1. Rh2PdTe6 (C2/m, No. 12): r2SCAN+rVV10 computed energy band gap 0.00 eV
2. La3Y4 (I4/mmm): r2SCAN meta-GGA computed energy band gap 0.00 eV
3. CuMn2P3O12 (P-1, No. 2): r2SCAN+U computed energy band gap 0.48 eV
4. BaCoV2O8 (P-3): r2SCAN+U computed energy band gap 1.66 eV
5. LaCoNiGe2 (I-4m2): HSE06 hybrid DFT computed energy band gap 0.00 eV
6. Ga2HgSe3S (P1, No. 1): HSE06 hybrid DFT computed energy band gap 2.05 eV
7. Na5Tm4Si4O16F (I-4): HSE06 hybrid DFT (remark: 4f levels left out) computed energy band gap 6.77 eV
8. PdCsTe (C2/m, No. 12): HSE06 hybrid DFT computed energy band gap 0.00 eV
9. VPbF5 (I4/m, No. 87): HSE06 hybrid DFT computed energy band gap 2.87 eV
10. HfSrSi2O7 (P2_1/c, No. 14): HSE06 hybrid DFT computed energy band gap 6.85 eV
11. RuMo2Te4 (P1): HSE06 hybrid DFT computed energy band gap 0.53 eV
12. Au2PtPd (P4/mmm, No. 123): HSE06 hybrid DFT computed energy band gap 0.00 eV
13. PtBiTe (Pmn2_1, No. 31): HSE06 hybrid DFT computed energy band gap 0.00 eV [measured: PtBiTe (pyrite type): band gap = 0 eV (a metal, no gap)]
14. ScY3S6 (R-3, No. 148): HSE06 hybrid DFT computed energy band gap 3.50 eV
15. ScAgGe (P-62m): HSE06 hybrid DFT computed energy band gap 0.00 eV
16. Li3N2H16B3 (P2_1, No. 4): HSE06 hybrid DFT computed energy band gap 7.57 eV
17. BaGeO3 (C2/c, No. 15): r2SCAN meta-GGA computed energy band gap 4.07 eV
18. La2NiScO6 (P21/c): HSE06 hybrid DFT computed energy band gap 2.41 eV
19. Bi4Ag3MgBa2 (P-4m2, No. 115): r2SCAN+rVV10 computed energy band gap 0.00 eV
20. PuCuCsS3 (Cmcm, No. 63): HSE06 hybrid DFT computed energy band gap 1.24 eV
21. Pd6Ba2GeSb (C2/m, No. 12): r2SCAN meta-GGA computed energy band gap 0.00 eV
22. NpRhSrO6 (P-31c, No. 163): HSE06 hybrid DFT computed energy band gap 1.86 eV
23. rhombohedral DyOF: HSE06 hybrid DFT (remark: 4f levels left out) computed energy band gap 6.66 eV
24. PbAs2O6 (P63/mcm): HSE06 hybrid DFT computed energy band gap 3.96 eV